First-principles data

compound & case & functional & remark & result \\
\hline
amorphous InGaO_x (In/Ga = 1/2) & O atom (bonded to 2 In and 2 Ga; 3.84 Å from the defect) at an O vacancy with one H 3.4 Å away (charge +1; as H on metal; the missing O was bonded to 1 In and 3 Ga; the metals nearest to the vacant site are Ga at 1.8 Å, Ga at 2.0 Å, Ga at 2.2 Å, In at 2.7 Å and Ga at 3.3 Å) & LAK on r2SCAN geometries & such values missed their lab check; a learned potential made the glass & quadrupole coupling C_Q of ¹⁷O -1.40 MHz \\
amorphous GaZnO_x (Ga/Zn = 1/1) & O atom (bonded to 2 Ga and 1 Zn at 1.84 to 2.01 Å), defect-free, melt-quenched sample 6 & DFT-r2SCAN & such values missed their lab check; a learned potential made the glass & quadrupole coupling C_Q of ¹⁷O 5.68 MHz; field-gradient asymmetry η 0.49 \\